Q: What does rev-vdW-DF2 give for the band of the antisymmetric Al-C stretch of CH3 bonded to Al (mixed with the rock of CH3 bonded to Al; the higher in wavenumber of 2 such; 2 modes per cell) at the reacting site after the step O-SiMe3* + Al2Me6 → O-Al2Me5* + SiMe4 (earlier: SiMe3(NMe2) binds at O-H and loses NMe2 as HNMe2) on OH-terminated α-Al2O3(0001) with 15.3 bridging OH nm⁻² (cell area 1.4 nm²) (remark: not checked against measurements; the product may have lower forms)?
A: The surface-normal component of the infrared intensity per cell is 3.6 km/mol.

Q: What does DFT (PBEsol) give for the band of the Si-O stretch of O bonded to Hf and Si (mixed with the rock of CH3 bonded to C; one mode per cell) at the reacting site after the step O-HfCl3* + iPrOH → O-HfCl2(OiPr)* + HCl (earlier: HfCl4 binds at O-H and loses Cl as HCl) on α-cristobalite SiO2(101) with a single-silanol density of 4.9 nm⁻² (cell area 1.6 nm²) (remark: not checked against measurements; another conformer than in r2SCAN+rVV10; the product may have lower forms)?
A: The surface-normal component of the infrared intensity per cell is 77 km/mol.